Simulation summary

Within rev-vdW-DF2, the reaction Ti(N(CH3)2)2(NH2)(Cp)* → Ti(N(CH3)2)2Cp(NH)* + H* on N/Ti-terminated TiN(100) is found to have a N-H distance in the transition state (breaking bond) of 1.39 Å, a magnitude of the transition state's imaginary frequency (rigid slab) of 1456 cm-1, a net Bader charge on the adsorbate in the transition state of -0.62 e and a zero-point correction to the forward barrier of -0.16 eV. the reaction Hf(N(CH3)2)2(NH3)* → Hf(N(CH3)2)2(NH2)* + H* on Hf/N-terminated HfN(100) was studied in rev-vdW-DF2 (remark: the program warned about an electronic state; the barrier may be too low, as DFT didn't follow the whole path), where its N-H distance in the transition state (breaking bond) equals 1.35 Å, its magnitude of the transition state's imaginary frequency (rigid slab) equals 1230 cm-1, its net Bader charge on the adsorbate in the transition state equals -0.39 e and its zero-point correction to the forward barrier equals -0.14 eV. the reaction HMe-amd* → Me-amd* + H* on Al/Ir-terminated IrAl(110) (HMe-amd: N,N'-dimethylacetamidine, Me-amd: N,N'-dimethylacetamidinate) was studied in rev-vdW-DF2, where its N-H distance in the transition state (breaking bond) equals 1.28 Å, its magnitude of the transition state's imaginary frequency (rigid slab) equals 1019 cm-1, its net Bader charge on the adsorbate in the transition state equals -0.25 e and its zero-point correction to the forward barrier equals -0.17 eV. NH2* dissociation to NH* + H* at the (111) surface of copper was studied in rev-vdW-DF2, where its N-H distance in the transition state (breaking bond) equals 1.62 Å, its magnitude of the transition state's imaginary frequency (rigid slab) equals 1061 cm-1, its net Bader charge on the adsorbate in the transition state equals -0.68 e and its zero-point correction to the forward barrier equals -0.20 eV. H abstraction from N2H4* forming NH2NH* and H* on Ru(0001) functionalized with 1.9 acac per nm² (1.59 nm² cell, acac: acetylacetonate) was studied in rev-vdW-DF2 (remark: the barrier may be far too high, as the path may not begin at the reactant's lowest pose), where its N-H distance in the transition state (breaking bond) equals 1.44 Å, its magnitude of the transition state's imaginary frequency (rigid slab) equals 1265 cm-1, its net Bader charge on the adsorbate in the transition state equals -0.06 e and its zero-point correction to the forward barrier equals -0.27 eV. Within rev-vdW-DF2, NH(ads) + O(ads) → OH(ads) + N(ads) on Si-terminated NiSi2(111) is found to have a N-H distance in the transition state (breaking bond) of 1.28 Å, a H-O distance in the transition state (forming bond) of 1.25 Å, a magnitude of the transition state's imaginary frequency (rigid slab) of 1139 cm-1, a net Bader charge on the adsorbate in the transition state of -2.66 e and a zero-point correction to the forward barrier of -0.11 eV. Within rev-vdW-DF2, the process Mo(NH3)Br2(a) → Mo(HBr)(NH2)Br(a) on a β-Mo2N(001) slab terminated by Mo/N is found to have a N-H distance in the transition state (breaking bond) of 1.98 Å, a Br-H distance in the transition state (forming bond) of 1.47 Å, a magnitude of the transition state's imaginary frequency (rigid slab) of 370 cm-1, a net Bader charge on the adsorbate in the transition state of -0.40 e and a zero-point correction to the forward barrier of -0.18 eV. the surface reaction NH2(ads) + O(ads) → NH(ads) + OH(ads) on Al/Co-terminated CoAl(110) was studied in rev-vdW-DF2, where its N-H distance in the transition state (breaking bond) equals 1.43 Å, its H-O distance in the transition state (forming bond) equals 1.16 Å, its magnitude of the transition state's imaginary frequency (rigid slab) equals 1157 cm-1, its net Bader charge on the adsorbate in the transition state equals -2.04 e and its zero-point correction to the forward barrier equals -0.17 eV. Within rev-vdW-DF2, NH(ads) + O(ads) → OH(ads) + N(ads) on Si-terminated CoSi2(111) is found to have a N-H distance in the transition state (breaking bond) of 1.29 Å, a H-O distance in the transition state (forming bond) of 1.25 Å, a magnitude of the transition state's imaginary frequency (rigid slab) of 1206 cm-1, a net Bader charge on the adsorbate in the transition state of -2.67 e and a zero-point correction to the forward barrier of -0.13 eV. Within rev-vdW-DF2, bond cleavage in Ta(NH2)Br* yielding Ta(NH)Br* + H* on ε-TaN(10-11) terminated by N atoms is found to have a N-H distance in the transition state (breaking bond) of 1.43 Å, a magnitude of the transition state's imaginary frequency (rigid slab) of 1313 cm-1, a net Bader charge on the adsorbate in the transition state of 0.03 e and a zero-point correction to the forward barrier of -0.19 eV. the reaction CH3NH2* → CH3NH* + H* on Mo(110) was studied in rev-vdW-DF2, where its N-H distance in the transition state (breaking bond) equals 1.34 Å, its magnitude of the transition state's imaginary frequency (rigid slab) equals 1271 cm-1, its net Bader charge on the adsorbate in the transition state equals -0.32 e and its zero-point correction to the forward barrier equals -0.20 eV. dissociation of adsorbed CHNH2 into CHNH* and H* on Al-terminated Al3Ti(110) was studied in rev-vdW-DF2, where its N-H distance in the transition state (breaking bond) equals 1.23 Å, its magnitude of the transition state's imaginary frequency (rigid slab) equals 657 cm-1, its net Bader charge on the adsorbate in the transition state equals -1.58 e and its zero-point correction to the forward barrier equals -0.16 eV. Within rev-vdW-DF2, the dissociation of CNH* into CN* and H* on Si-terminated hexagonal MoSi2(10-11) is found to have a N-H distance in the transition state (breaking bond) of 1.52 Å, a magnitude of the transition state's imaginary frequency (rigid slab) of 1247 cm-1, a net Bader charge on the adsorbate in the transition state of -2.38 e and a zero-point correction to the forward barrier of -0.22 eV. Within rev-vdW-DF2, the surface reaction N2H4(ads) + Cl(ads) → NH2NH(ads) + HCl(ads) on Rh(111) bearing 4.0 preadsorbed Cl per nm² (1.01 nm² cell) is found to have a N-H distance in the transition state (breaking bond) of 3.74 Å, a H-Cl distance in the transition state (forming bond) of 1.30 Å, a magnitude of the transition state's imaginary frequency (rigid slab) of 175 cm-1, a net Bader charge on the adsorbate in the transition state of 0.00 e and a zero-point correction to the forward barrier of -0.17 eV. hydrogenation of the surface acac ligand to Hacac* by NH3*, leaving NH2*, on Ir(111) (Hacac: acetylacetone (enol), acac: acetylacetonate) was studied in rev-vdW-DF2, where its N-H distance in the transition state (breaking bond) equals 2.09 Å, its O-H distance in the transition state (forming bond) equals 1.01 Å, its magnitude of the transition state's imaginary frequency (rigid slab) equals 152 cm-1, its net Bader charge on the adsorbate in the transition state equals -0.67 e and its zero-point correction to the forward barrier equals -0.08 eV. dissociation of adsorbed (CH3)3CNH2 into (CH3)3CNH* and H* on Si-terminated TaSi2(10-12) was studied in rev-vdW-DF2, where its N-H distance in the transition state (breaking bond) equals 1.52 Å, its magnitude of the transition state's imaginary frequency (rigid slab) equals 1164 cm-1, its net Bader charge on the adsorbate in the transition state equals -0.64 e and its zero-point correction to the forward barrier equals -0.23 eV. NH2* dissociation to NH* + H* at the (111) surface of nickel was studied in rev-vdW-DF2, where its N-H distance in the transition state (breaking bond) equals 1.36 Å, its magnitude of the transition state's imaginary frequency (rigid slab) equals 1039 cm-1, its net Bader charge on the adsorbate in the transition state equals -0.52 e and its zero-point correction to the forward barrier equals -0.21 eV. Within rev-vdW-DF2, the surface step NH3* + O* → NH2* + OH* on δ-Ni2Si(100) terminated by Ni, with Miller indices referred to axes b < a < c is found to have a N-H distance in the transition state (breaking bond) of 1.36 Å, a H-O distance in the transition state (forming bond) of 1.19 Å, a magnitude of the transition state's imaginary frequency (rigid slab) of 892 cm-1, a net Bader charge on the adsorbate in the transition state of -1.42 e and a zero-point correction to the forward barrier of -0.14 eV. Within rev-vdW-DF2, the dissociation of adsorbed CHNH into adsorbed HCN and H on the Ni/Si-terminated NiSi(111) surface is found to have a N-H distance in the transition state (breaking bond) of 1.45 Å, a magnitude of the transition state's imaginary frequency (rigid slab) of 1042 cm-1, a net Bader charge on the adsorbate in the transition state of -1.34 e and a zero-point correction to the forward barrier of -0.23 eV. Within rev-vdW-DF2, CNH2* dissociation to CNH* + H* over the Ru/Si-terminated CsCl-type RuSi(110) slab is found to have a N-H distance in the transition state (breaking bond) of 1.67 Å, a magnitude of the transition state's imaginary frequency (rigid slab) of 819 cm-1, a net Bader charge on the adsorbate in the transition state of -0.96 e and a zero-point correction to the forward barrier of -0.21 eV. dissociation of adsorbed CH3NH2 into CH3NH* and H* on Si-terminated NbSi2(10-12) was studied in rev-vdW-DF2, where its N-H distance in the transition state (breaking bond) equals 1.49 Å, its magnitude of the transition state's imaginary frequency (rigid slab) equals 1148 cm-1, its net Bader charge on the adsorbate in the transition state equals -0.62 e and its zero-point correction to the forward barrier equals -0.23 eV. Within rev-vdW-DF2, the reaction NH2* → NH* + H* on Co/Si-terminated CoSi(100) is found to have a N-H distance in the transition state (breaking bond) of 1.54 Å, a magnitude of the transition state's imaginary frequency (rigid slab) of 1005 cm-1, a net Bader charge on the adsorbate in the transition state of -0.97 e and a zero-point correction to the forward barrier of -0.19 eV. Within rev-vdW-DF2, the surface reaction NH3(ads) + O(ads) → NH2(ads) + OH(ads) on Al/Ni-terminated NiAl(110) is found to have a N-H distance in the transition state (breaking bond) of 1.39 Å, a H-O distance in the transition state (forming bond) of 1.14 Å, a magnitude of the transition state's imaginary frequency (rigid slab) of 527 cm-1, a net Bader charge on the adsorbate in the transition state of -1.47 e and a zero-point correction to the forward barrier of -0.13 eV. Within rev-vdW-DF2, the reaction NH3* → NH2* + H* on Al-terminated RuAl(100) is found to have a N-H distance in the transition state (breaking bond) of 1.46 Å, a magnitude of the transition state's imaginary frequency (rigid slab) of 1403 cm-1, a net Bader charge on the adsorbate in the transition state of -0.60 e and a zero-point correction to the forward barrier of -0.22 eV.